{"compound": "Al2PAs", "space_group": "Pmn21", "system": "(100) surface, 9.8 Å film", "method": "DFT-LDA", "remark": "doubtful: it includes the strain energy of another functional's geometry", "surface energy γ [J m-2]": 0.89}
{"compound": "Nb₆NiCu", "space_group": "No. 139", "method": "WC", "mean density of states in a window of roughly ±0.2 eV centred on EF [states/eV per atom]": 1.078}
{"compound": "Ba3Nb4O12", "space_group": "Im-3m", "method": "PBEsol+DMFT", "largest persistent d-electron local moment in the paramagnet [μ_B]": 0.125, "largest instantaneous d-electron local moment [μ_B]": 1.420}
{"compound": "Hf₂CBi", "space_group": "No. 194", "system": "(112̄0) surface, 6.8 Å thin film", "method": "DFT (r2SCAN)", "remark": "doubtful", "mean density of states in a window of roughly ±0.2 eV centred on EF [states/eV per atom]": 0.509}
{"compound": "PdBi2MnO6", "space_group": "R3", "system": "Cr substituting for Mn, 1 in 4", "method": "MS-B86bl", "remark": "not the ground state; doubtful: it includes the strain energy of another functional's geometry", "substitution energy [eV]": -0.63}
{"compound": "Ba₃As₂Sb", "space_group": "No. 189", "method": "DFT (PBEsol)", "cell volume per atom [Å³ per atom]": 37.4}
{"compound": "Ba₂SrS₃", "space_group": "No. 164", "method": "DFT (PBEsol)", "computed electronic band gap [eV]": 2.06}
{"compound": "BaAu₂SiSe₄", "space_group": "No. 23", "system": "(001) surface, 4.1 Å thin film", "method": "TM", "electron affinity [eV]": 3.33}
{"compound": "CrP₂", "space_group": "No. 12", "system": "(100) surface, 14.1 Å thin film", "method": "OFR2", "mean density of states in a window of roughly ±0.2 eV centred on EF [states/eV per atom]": 0.381}
{"compound": "SrMgZnGe2", "space_group": "I-4m2", "system": "(100) surface, 10.9 Å film", "method": "r²SCAN+SOC", "surface energy γ [J m-2]": 0.94}
{"compound": "ordered LaAl₀.₇₅In₀.₂₅Se₂", "space_group": "No. 8", "method": "TM", "remark": "doubtful: it includes the strain energy of another functional's geometry", "E_f [eV per atom]": -1.41}
{"compound": "ordered Mg₀.₅Cd₀.₅S₀.₂₅Te₀.₇₅", "space_group": "No. 5", "system": "As incorporated on the Te sublattice (site 2 of 2), 1/12 substitution", "method": "DFT (r2SCAN)", "total spin magnetic moment of the cell [μ_B]": 1, "maximum site-projected spin moment [μ_B]": 0.421}